Simulation summary

crystal  system  method  internuclear separation R(Se–Cl) [Å]  internuclear separation R(Se–N) [Å]
gaseous SeCl(NHtBu)⁻  doublet, in loosely held pieces, anion of: (tert-butylamido)chloroselenium  ωB97X-D3(BJ)  4.490  1.769